Calculations on the tetragonal YCu₄Zn₈(101) surface (I4/mmm) with r2SCAN yield an E_surf of 1.31 J/m2. Calculations on rhombohedral NiPdF₆ (R-3) with r2SCAN+U yield a maximum local magnetic moment of 1.73 Bohr magnetons, a μ_0M of 0.25 T and an energy gain of the FM state over the most stable alternative spin configuration of 1 meV per magnetic atom. Experimentally, it has a saturation moment per atom of 0.177 μB (LiSbF6 type, 4.2 K, magnetization vs 1/H). Calculations on monoclinic Y₅Zn₂ (C2/c) with r2SCAN (remark: the magnetic order is undecided) yield a maximum local magnetic moment of 0.06 Bohr magnetons, a μ_0M of 0.03 T, an unsigned degree of spin polarisation at E_F of 36 % and an energy gain of the FM state over the most stable alternative spin configuration of 1 meV per magnetic atom. Calculations on rhombohedral PbS₂ (R-3m) with HSE06 yield a computed VBM–CBM gap of 0.84 eV. Calculations on triclinic Nb₂Se₉ (P-1) with strained cells' levels (r2SCAN, without spin-orbit coupling) yield an electron DP constant of 1.3 eV. Calculations on rhombohedral Zn₃In₂F₈ (R-3m) with DD-r2SCANH with spin-orbit coupling yield an offset of the lowest direct gap above the band gap computed with DD-r²SCANH of 0.59 eV. Calculations on monoclinic LuTaO₄ (P2/c) with Boltzmann equation in r2SCAN yield a r2SCAN BTE coherent share of κ_lat at 300 K of 7.14 %, an anisotropy factor κ_lat(max)/κ_lat(min) at T = 300 K from the BTE with the r2SCAN meta-GGA of 2.03, a r2SCAN BTE phonon thermal conductivity κ_ph in the direction of poorest heat conduction at 300 K of 2.97 W/m·K, a mean relative phonon linewidth at 300 K (BTE, r2SCAN) of 2.28 % and a r²SCAN-calculated mean κ_ph at 300 K of 4.77 W/m·K. Calculations on hexagonal Mn₃N (P6₃22) with r2SCAN yield a total magnetic moment per atom of 0.00 μB per atom.